Calculated properties

| Formula | Space group | System | Method | Remark | Result |
|---|---|---|---|---|---|
| CoNiPt₂W₂ | P4mm | on the lattice of Fe2CoPt2Ni | r2SCAN meta-GGA | - | bulk modulus 377 GPa |
| C₁₀H₁₀O₄Te₂ | P1̄ | at 1.5 GPa | MACE-MPA-0+D3(BJ) (machine-learned potential) | - | volume 10.9 Å³/atom |
| KBi2 | Fd-3m | - | DFT (PBEsol) | doubtful | energy of formation -0.36 eV/atom |
| CsLa₂O₄Rb | P6̄m2 | - | r2SCAN meta-GGA | - | elastic constant C33 106.6 GPa; elastic constant C44 18.22 GPa; Poisson's ratio (Hill average) 0.301; longitudinal speed of sound in a polycrystal 4.489 km/s; transverse speed of sound in a polycrystal 2.397 km/s; elastic Debye temperature 291.6 K |
| Hf₃MgN₄ | Pm3̄m | - | HSE06 hybrid DFT | - | computed band gap 0.00 eV |
| Nb₂SSeTe₂ | P3m1 | - | rVV10 | - | energy of formation -0.66 eV/atom |
| Mg2LaTaO6 | R-3 | - | rMS-RPBEl | - | median energy of the optical transitions 8.271 eV |
| Br₄Cs₂F₂Ti | C2/m | - | HSE06 hybrid DFT | - | mean distance from the Ti site to its 2 nearest neighbours 1.825 Å |